First-principles data

rutile stannic oxide, uniaxial strain ∥ [110]: +0.8% | DFT-PBEsol | computed bandgap 0.88 eV; vs experiment: unstrained SnO2 (rutile, P42/mnm): band gap 3.5 eV
tetragonal InHg2CuSe4 (I-4), +1% equibiaxial strain in (001) | SevenNet-0 (machine-learned potential) | energy difference ΔE with respect to the unstrained lattice 0.632 meV atom⁻¹ | average in-plane stress (σxx + σyy)/2 (tensile > 0) 0.355 GPa
tetragonal In2B2P3As (P-4m2) | OFR2 | ΔEf 0.01 eV/atom
CaF2-type platinum dialuminide, uniaxial strain ∥ [111]: -2.4% | DFT-HSE06 (remark: without LO-TO splitting) | highest Γ-point phonon frequency 303 cm-1
orthorhombic Ni2ZrSc (Cmmm) | DFT-r2SCAN | volume per atom 16.0 Å3/atom
orthorhombic TiWSiGe3 (Amm2) | HSE12+SOC | computed bandgap 0.00 eV
trigonal In3CuCo (P3m1), +3% (11-20) biaxial strain, out-of-plane dimension fixed | DFT-PBEsol | electron-phonon resistivity at 300 K 14.0 μΩ cm
Cd2Be2S3Se (Pmm2) | DFT-PBEsol | bulk modulus 73 GPa
trigonal Bi2GaIn (P3m1) | mBEEF | volume per atom 35.0 Å3/atom
gamma titanium aluminide | GW (G0W0@PBE) | computed bandgap 0.00 eV; vs experiment: TiAl (phase not stated): band gap 0 eV (metallic, no gap)
trigonal Cr2SrSb2 (P-3m1) | DFT-r2SCAN (remark: without LO-TO splitting) | highest Γ-point phonon frequency 199 cm-1
tetragonal MgRbSb (P4/nmm) | PET-OMat-S+D3(BJ) (machine-learned potential) | bulk modulus 24 GPa